DFT results

ωB97M-V//r2SCAN+rVV10 run on amorphous HfO2 with 6.7 OH per nm², reaction Ru(tmm)(CO)3 → Ru(tmm)(CO)2* + CO (Ru(tmm)(CO)3 = tricarbonyl(trimethylenemethane)ruthenium) at a full inhibitor layer of aniline (bound by aniline + OH* → C6H6N* + H2O; 4.2 per nm²), less one molecule per cell,, 1.19 nm² cell (remark: not checked against measurements; from a constrained structure, not a true saddle; one patch of a glass that a learned potential made) finished: energy of the transition state with respect to the separated reactants = 1.46 eV, activation barrier from the adsorbed state = 2.15 eV, shift of the transition-state energy by the inhibitor, inhibited less uninhibited surface, each at its best site = 0.75 eV
optB88-vdW//r2SCAN+rVV10 run on non-crystalline Si3N4 with 4.3 surface NH2 and 4.3 surface NH per square nanometer, reaction [C4H11N]* + MoCl5 → [C4H11N]·MoCl5 at a full inhibitor layer of butylamine (bound by BuNH2 → C4H11N*; 1.7 per nm²), supercell area of 1.16 nm² (remark: not checked against measurements; an unconfirmed saddle; its edge-sharing tetrahedra may be unusually reactive; one patch of a glass that a learned potential made; the slab has a lower form) finished: energy of the transition state with respect to the separated reactants = -1.11 eV, activation barrier from the adsorbed state = 1.21 eV
HSE06-D3(BJ)//r2SCAN+rVV10 run on amorphous Al2O3 with 7.2 OH/nm², reaction [C4H10O3P]* + Mo(PhEt)2 → [C4H10O3P]Mo(PhEt)* + PhEt (Mo(PhEt)2 = bis(ethylbenzene)molybdenum) at a full inhibitor layer of butylphosphonic acid (bound by BuPO3H2 + OH* → PC4H10O3* + H2O; 5.4 per nm²), less one molecule per cell,, supercell area of 1.11 nm² (remark: not checked against measurements; from a constrained structure, not a true saddle; one patch of a glass that a learned potential made; the products lie above the transition state; the reference layer relaxed to a lower form; the slab has a lower form) finished: energy of the transition state with respect to the separated reactants = 1.74 eV
PBE0-D3(BJ) on r2SCAN+rVV10 geometries run on Si42C10O64 model of amorphous silicon oxycarbide containing 9 at.% carbon and no hydrogen, reaction Si-O + H2O → Si-OH + H-O of one molecule with one Si-O bond, for one representative 1.63 Å Si–O bond, attacked Si coordinated by 4 O, leaving O by 2 Si, Si–O–Si angle 134° (remark: barely checked against measurements; the glass is a bond-switching model; probably about 0.2 eV too low, to judge by coupled cluster on molecules; the attacked bond doesn't fully break) finished: ΔE‡ (relative to the separated gas molecule and glass) = 1.36 eV, barrier to reaction from the molecule's energetically most favourable state beside the bond = 1.40 eV
rev-vdW-DF2//r2SCAN+rVV10 run on bare TiN(100) slab, reaction Mo(C6H6)2 → C12H11Mo* + H* (by C-H scission, on the surface's metal atoms) at a full inhibitor layer of butanethiol (bound by BuSH → C4H9S* + ½ H2; 5.6 per nm²), supercell area of 1.78 nm² (remark: not checked against measurements; a structure isn't fully relaxed; from a constrained structure, not a true saddle; the inhibitors move aside, over an unknown barrier; the reference layer relaxed to a lower form) finished: energy of the transition state with respect to the separated reactants = 6.87 eV, shift of the transition-state energy by the inhibitor, inhibited less uninhibited surface, each at its best site = 6.39 eV
rev-vdW-DF2//r2SCAN+rVV10 run on bare (110) face of tungsten, reaction Mo(NtBu)2(NMe2)2 → Mo(NtBu)2(NMe2)* + NMe2* (Mo(NtBu)2(NMe2)2 = bis(tert-butylimido)bis(dimethylamido)molybdenum) at a full inhibitor layer of trimethoxy(propyl)silane (bound by Si(nPr)(OMe)3 → SiC5H13O2* + CH2O* + ½ H2; 2.0 per nm²), less one molecule per cell,, supercell area of 1.48 nm² (remark: not checked against measurements; a higher saddle may lie on the way; an unconfirmed saddle; the reference layer relaxed to a lower form) finished: energy of the transition state with respect to the separated reactants = -0.91 eV, activation barrier from the adsorbed state = 0.44 eV, shift of the transition-state energy by the inhibitor, inhibited less uninhibited surface, each at its best site = 3.84 eV
RPBE//r2SCAN+rVV10 run on bare (111) face of copper, reaction Ru(EtCp)(NC4H4) → Ru(EtCp)* + NC4H4* (Ru(EtCp)(NC4H4) = (ethylcyclopentadienyl)(pyrrolyl)ruthenium), supercell area of 0.88 nm² (remark: r2SCAN+rVV10 missed its lab check on barriers) finished: energy of the transition state with respect to the separated reactants = 1.81 eV
optB88-vdW//r2SCAN+rVV10 run on bare (110) face of molybdenum, reaction MoCl5 → MoCl4* + Cl* at a full inhibitor layer of isopropanol (bound by iPrOH → C3H7O* + ½ H2; 3.9 per nm²), supercell area of 1.54 nm² (remark: not checked against measurements; other bonds change too; the inhibitors move aside, over an unknown barrier) finished: energy of the transition state with respect to the separated reactants = -4.36 eV, E(adsorbed products) − E(separated reactants) = -4.49 eV
PBE0-D3(BJ) on r2SCAN+rVV10 geometries run on hydrogenated amorphous silicon carbonitride (SiCN:H) with 21% H (modelled as Si46N32C26H28), reaction Si-C + NH3 → Si-NH2 + H-C of one molecule with one Si-C bond, at one 1.88 Å bond picked as typical, with the attacked Si bonded to 2 N and 2 C, and the leaving C to 1 H and 3 Si at angles of 109°, 114° and 116° to the bond (remark: barely checked against measurements; the glass is a bond-switching model; this glass's gap and easiest reactions may be those of defects; probably about 0.2 eV too low, to judge by coupled cluster on molecules) finished: ΔE‡ (relative to the separated gas molecule and glass) = 0.97 eV, barrier to reaction from the molecule's energetically most favourable state beside the bond = 1.58 eV
rev-vdW-DF2//r2SCAN+rVV10 run on bare Ru(0001), reaction RuO4 → RuO3* + O* at a full inhibitor layer of butyl(dimethylamino)dimethylsilane (bound by SiMe2(nBu)(NMe2) → SiC8H20N* + ½ H2; 1.9 per nm²), 1.57 nm² cell (remark: not checked against measurements; an unconfirmed saddle; the inhibitors move aside, over an unknown barrier) finished: energy of the transition state with respect to the separated reactants = -3.93 eV, shift of the transition-state energy by the inhibitor, inhibited less uninhibited surface, each at its best site = 0.60 eV
rev-vdW-DF2//r2SCAN+rVV10 run on amorphous SiO2 with 4.1 OH/nm², reaction [C2H3O2]* + Hf(NO3)4 → NO3* + [C2H3O2]Hf(NO3)3 at a full inhibitor layer of acetic acid (bound by AcOH + OH* → C2H3O2* + H2O; 3.4 per nm²), supercell area of 1.45 nm² (remark: not checked against measurements; an unconfirmed saddle; one patch of a glass that a learned potential made; the slab has a lower form) finished: energy of the transition state with respect to the separated reactants = 0.61 eV, activation barrier from the adsorbed state = 1.87 eV
rev-vdW-DF2 on r2SCAN+rVV10 geometries run on carbon-doped oxide (SiCOH) with two CH3 for every three Si (amorphous Si27C18O45H54 model), reaction Si-CH3 + NH3 → Si-NH2 + CH4 of one molecule with one Si-CH3 bond, scission of a representative 1.84 Å bond, with 3 O and 1 C around the attacked silicon and 3 H and 1 Si around the leaving carbon, whose other bonds lie 109°, 110° and 113° from it (remark: barely checked against measurements; the glass is a bond-switching model; probably about 0.2 eV too low, to judge by coupled cluster on molecules) finished: ΔE‡ (relative to the separated gas molecule and glass) = 2.23 eV, barrier to reaction from the molecule's energetically most favourable state beside the bond = 2.43 eV
PBE0-D3(BJ) on r2SCAN+rVV10 geometries run on amorphous Ta2O5, reaction Ta-O + H2 → Ta-H + H-O of one molecule with one Ta-O bond, at one 1.92 Å bond picked for a low transition state, with the attacked Ta bonded to 5 O, and the leaving O to 2 Ta at an angle of 132° to the bond (remark: barely checked against measurements; a learned potential made the glass; probably about 0.2 eV too low, to judge by coupled cluster on molecules; the search is unsure in glasses with a metal; reducing the cations instead may be far more favourable; the attacked bond doesn't fully break) finished: ΔE‡ (relative to the separated gas molecule and glass) = 0.93 eV, barrier to reaction from the molecule's energetically most favourable state beside the bond = 0.88 eV
r2SCAN+rVV10 run on hydroxylated m-ZrO2(-111) surface (4.5 bridging OH/nm²), reaction O-H* + MoO2Cl2 → O-MoO2Cl* + HCl at a full inhibitor layer of (dimethylamino)trimethylsilane (bound by SiMe3(NMe2) + H* → SiC3H9* + C2H7N; 3.0 per nm²), less one molecule per cell,, supercell area of 1.33 nm² (remark: not checked against measurements; from a constrained structure, not a true saddle; the products lie above the transition state) finished: energy of the transition state with respect to the separated reactants = -2.06 eV, shift of the transition-state energy by the inhibitor, inhibited less uninhibited surface, each at its best site = 0.11 eV
r2SCAN+rVV10 run on a-As2Se3, reaction As-As + H2O → As-OH + H-As of one molecule with one As-As bond, at one 2.57 Å bond picked as typical, with the attacked As bonded to 2 Se and 1 As, and the leaving As to 2 Se and 1 As at angles of 96° and 97° to the bond (remark: barely checked against measurements; a learned potential made the glass; probably about 0.2 eV too low, to judge by coupled cluster on molecules; the highest of 2 saddles; a higher saddle may lie on the way) finished: ΔE‡ (relative to the separated gas molecule and glass) = 1.96 eV, barrier to reaction from the molecule's energetically most favourable state beside the bond = 2.21 eV
HSE06-D3(BJ)//r2SCAN+rVV10 run on amorphous TiO2 with 4.1 OH/nm², reaction O-H* + HfCl4 → O-HfCl3* + HCl at a full inhibitor layer of bis(dimethylamino)dimethylsilane (bound by SiMe2(NMe2)2 + H* → SiC4H12N* + C2H7N; 2.0 per nm²), supercell area of 1.46 nm² (remark: not checked against measurements; from a constrained structure, not a true saddle; one patch of a glass that a learned potential made; the products lie above the transition state) finished: energy of the transition state with respect to the separated reactants = -0.80 eV, shift of the transition-state energy by the inhibitor, inhibited less uninhibited surface, each at its best site = 0.88 eV
r2SCAN on r2SCAN+rVV10 geometries run on P-doped silica glass (PSG, atomic P/Si = 1/8, Si32P4O74 supercell), reaction P-O + HF → P-F + H-O of one molecule with one P-O bond, P–O scission at a site chosen as representative, 1.57 Å bond, target P bound to 4 O, leaving-group O shared by 1 P and 1 Si with a bridging angle of 132° (remark: barely checked against measurements; the glass is a bond-switching model; other bonds change too; probably about 0.2 eV too low, to judge by coupled cluster on molecules; the highest of 2 saddles; the H passes by way of another atom; a higher saddle may lie on the way) finished: ΔE‡ (relative to the separated gas molecule and glass) = 1.04 eV, barrier to reaction from the molecule's energetically most favourable state beside the bond = 1.26 eV
rev-vdW-DF2//r2SCAN+rVV10 run on Cu2O(100) with 5.6 bridging OH/nm² (model of native copper oxide), reaction [C2H3O2]* + Hf(NMe2)4 → NMe2* + [C2H3O2]Hf(NMe2)3* (Hf(NMe2)4 = tetrakis(dimethylamido)hafnium) at a full inhibitor layer of acetic acid (bound by AcOH + OH* → C2H3O2* + H2O; 5.6 per nm²), supercell area of 1.43 nm² (remark: not checked against measurements; an unconfirmed saddle) finished: energy of the transition state with respect to the separated reactants = 1.30 eV, activation barrier from the adsorbed state = 1.53 eV
r2SCAN+rVV10 run on bare (0001) face of cobalt, reaction Ru(tmm)(CO)3 → C7H5O3Ru* + H* (by C-H scission; Ru(tmm)(CO)3 = tricarbonyl(trimethylenemethane)ruthenium) at a full inhibitor layer of acetylacetone (enol) (bound by Hacac → C5H7O2* + ½ H2; 2.7 per nm²), supercell area of 1.47 nm² (remark: not checked against measurements; an unconfirmed saddle; the inhibitors move aside, over an unknown barrier; the top may be a constrained point on the way into the layer) finished: energy of the transition state with respect to the separated reactants = 1.58 eV, activation barrier from the adsorbed state = 2.12 eV, shift of the transition-state energy by the inhibitor, inhibited less uninhibited surface, each at its best site = 3.97 eV